Zn at the Σ9 (114)[1-10] symmetric tilt grain boundary in fcc Cu, one solute atom per 1.08 nm² / RPBE (remark: only its sign in r2SCAN was checked against measurements) / Rice-Wang change in the work of separation per solute atom (negative if embrittling) (solute left where the cleavage finds it) -0.11 eV